DFT results

crystal	symmetry	method	result
HfMoSi	P6̄2m, #189	PET-OMAD-S (machine-learned potential)	elastic constant C44 110.2 GPa; Poisson's ratio (Hill) 0.282; aggregate compressional wave velocity VP 5.384 km/s; transverse acoustic velocity vT in polycrystalline form 2.968 km/s; Debye characteristic temperature from elastic data 389.7 K
LiCuHgSnS₄	I4̄, #82	r²SCAN+SOC	average electron effective mass 0.15 m₀
Sr₂F₂ClBr	P4mm, #99	GGA-PBEsol	low-frequency dielectric constant 9.0
ordered BeCd₀.₅Zn₀.₅Te₂	P3m1, #156	r²SCAN+D3(BJ)	E_form -0.42 eV per atom